Calculated properties

1. Sm2MgS4 (space group Fd-3m): Boltzmann equation in r2SCAN+rVV10 relative coherence contribution to the lattice thermal conductivity at room temperature (BTE, r2SCAN) 3.44 %, κ$_L$,max/κ$_L$,min at room temperature (r2SCAN, BTE) 1.00, lattice thermal conductivity along the least conductive direction at room temperature (BTE, r2SCAN) 5.79 W/mK, ⟨Γ/ω⟩ (phonon BTE, r2SCAN, 300 K) 1.35 %, average κ$_{lat}$ (r2SCAN+vdW, 300 K) 5.79 W/mK